DFT results

InAl2N3 in Imm2, (100) surface, 9.6 Å film by HSE06 -> VBM depth below vacuum 6.00 eV
MnGeO3 in C2/c, (001) surface, 7.7 Å film by HSE06 (remark: not the ground state) -> VBM depth below vacuum 6.22 eV
ZnSr2O2I2 in I4/mmm, #139, freestanding sheet, number of layers: 2 by EV93 -> VBM depth below vacuum 4.73 eV
ordered In0.2Ga0.8P0.8Sb0.2 in Imm2, #44, (100) face, 6.0 Å thick film by r2SCAN -> VBM depth below vacuum 5.42 eV
K2HOBr in P21/m, (100) surface, 19.0 Å film by SCAN -> VBM depth below vacuum 4.69 eV
HfNAt in Pmmn, sheet, 1 layer by SCAN+rVV10 -> VBM depth below vacuum 5.27 eV
TaO2I in Cmcm, sheet, 1 layer by rev-vdW-DF2 -> VBM depth below vacuum 5.70 eV
SrCaCr2O8 in I-4m2, (100) surface, 3.7 Å film by SG4 -> VBM depth below vacuum 6.92 eV
ordered Mg0.4Zn0.6S in I-4m2, #119, (100) face, 7.7 Å thick film by LDA -> VBM depth below vacuum 6.24 eV
Zr3N4 in R-3m, #166, (11-20) face, 8.5 Å thick film by r2SCAN -> VBM depth below vacuum 3.38 eV
ordered WSe0.5Te1.5 in Cm, #8, freestanding sheet, number of layers: 3 by r2SCAN+rVV10 (remark: doubtful) -> VBM depth below vacuum 4.31 eV
ordered Hf0.25Zr0.75Se2 in R-3m, #166, freestanding sheet, layer count 1 by r2SCAN+D3(BJ) -> VBM depth below vacuum 5.96 eV
TlF in Pbcm, sheet, 2 layers by LDA -> VBM depth below vacuum 5.92 eV
AlSc6N7 in C2/m, #12, (100) face, 9.8 Å thick film by mBEEF -> VBM depth below vacuum 3.82 eV
MoCaO4 in I41/amd, #141, (110) face, 5.2 Å thick film by r2SCAN -> VBM depth below vacuum 7.93 eV
AlInBP3 in Pmn21, #31, (110) face, 10.5 Å thick film by LDA -> VBM depth below vacuum 4.98 eV